ωB97X-D3(BJ) predicts that gaseous SnI3⁺ (singlet, cation of: tin triiodide) has a Sn-I distance (center to ligand) of 2.547 Å and a I-Sn-I angle of 120 degrees.